When monoclinic LaEuAu2 in P2_1/m, #11 is calculated with r2SCAN meta-GGA, the mean Bader basin volume V_Bader of La is 24.0 Å3, the mean Bader basin volume V_Bader of Eu is 21.6 Å3 and the mean Bader basin volume V_Bader of Au is 31.9 Å3.

When Y5TaRu6 in Immm is calculated with r2SCAN meta-GGA, the number of 4d electrons per yttrium atom in filled states is 2.1, the normalized first moment of the occupied Y 4d projected density of states about EF is -1.99 eV, the number of 5d electrons per tantalum atom in filled states is 3.6, the normalized first moment of the occupied Ta 5d projected density of states about EF is -2.53 eV, the number of 4d electrons per ruthenium atom in filled states is 7.5 and the normalized first moment of the occupied Ru 4d projected density of states about EF is -1.74 eV.

When La2Ag6Zn3 in P-62m is calculated with r2SCAN meta-GGA, the formation energy per atom is -0.20 eV atom⁻¹.

We ran r²SCAN+rVV10 on monoclinic Ag3RuBr6Cl2 in C2/m, #12 and found that its formation energy per atom is -0.44 eV atom⁻¹.

We ran r2SCAN meta-GGA on monoclinic Ca4PrO(BO3)3 in Cm, #8 and found that its hole effective mass along [010] is 2.0 m0, its mh* at 16° from [101] is 2.2 m0 and its mh* at 27° from [10−1] is 7.7 m0.

We ran r2SCAN meta-GGA on monoclinic Ca2LuTaO6 in P2_1/c, #14 and found that its valence-band hole effective mass at an angle of 10° to the reciprocal axis c* is 1.1 m0, its hole effective mass along [010] is 4.0 m0 and its m* of holes at 10° from the a-axis is 5.0 m0.

When monoclinic Yb2Be2NiSi2O10 in P2_1/c, #14 is calculated with r²SCAN+U, the mean Bader basin volume V_Bader of Yb is 12.2 Å3, the mean Bader basin volume V_Bader of Be is 1.3 Å3, the mean Bader basin volume V_Bader of Ni is 9.2 Å3, the mean Bader basin volume V_Bader of Si is 2.7 Å3 and the mean Bader basin volume V_Bader of O is 12.9 Å3.

When tetragonal Rb2BaU2S7 in I4/mmm, #139 is calculated with r²SCAN+rVV10, the total magnetic moment per atom is 0.00 μB per atom.

We ran r2SCAN meta-GGA on orthorhombic Pd8SnBi2 in Immm, #71 and found that its real part of the dielectric constant at a wavelength of 633 nm is -7.8 and its imaginary permittivity ε″ at 633 nm is 20.

When tetragonal PrMgSn in I4/mmm, #139 is calculated with r2SCAN meta-GGA, the ε″ (interband, 3 eV) is 15 and the ε″ (interband, 5 eV) is 6.9.

We ran r2SCAN meta-GGA on orthorhombic CaIr2Al3 in Cmcm, #63 and found that its formation energy per atom is -0.82 eV atom⁻¹.

We ran r2SCAN meta-GGA on orthorhombic Pd8In2As in Immm, #71 and found that its lightness (L*) is 81, its CIE a* is 1, its b* value is 5 and its C*ab is 5.